Calculated properties

HSE06 with spin-orbit coupling predicts that Ge<sub>9</sub>Te<sub>2</sub> in P-4m2, No. 115 has a narrowing of HSE06's band gap by spin-orbit coupling of 0.07 eV. HSE06 with spin-orbit coupling predicts that GaGe<sub>2</sub>Bi in I-42d, No. 122 has a narrowing of HSE06's band gap by spin-orbit coupling of 0.00 eV.